DFT results

## rhombohedral LaScAl2O6 (R3)
PBEsol results
calculated band gap: 4.44 eV